Compound	Symmetry	Functional	Remark	Magnetic moment [μB per atom]
AgCu$_{3}$Cl$_{4}$	C2/m	r2SCAN	-	0.00
Ca$_{2}$ReMnH$_{6}$	Fm$\bar{3}$m	r2SCAN	-	0.00
LaSbF8	Cccm	r2SCAN	-	0.00
C$_{2}$HN$_{3}$Cl$_{4}$	P1	r2SCAN+D3	-	0.00
Ag4Mn3O8	P4332	r2SCAN+U	the magnetic order is undecided	0.60
ordered CdGe$_{0.5}$Si$_{0.5}$P$_{2}$	I$\bar{4}$	r2SCAN	-	0.00
TaF$_{3}$ (tantalum trifluoride)	P$\bar{6}$2m	r2SCAN+rVV10	the magnetic order is undecided	0.25
Mn$_{2}$RuBe$_{3}$	P$\bar{3}$m1	r2SCAN	-	0.00